First-principles data

Task: estimate the G0W0 with spin-orbit coupling result for monoclinic GaSb₃S₆ [P2₁/m].
Answer: computed electronic band gap 1.9 eV

Task: estimate the HSE06 hybrid DFT result for monoclinic Zn₂CuNiMg₂ [C2/m].
Answer: computed electronic band gap 0.0 eV